Calculated properties

* W6AlSiC4 in P-6m2: PBEsol cell volume per atom 12.1 A^3/atom
* Ba2SrSn3O9 in P-3m1, using the Ba2SrTi3O9 cell parameters: WC effective mass of electrons 0.19 m_e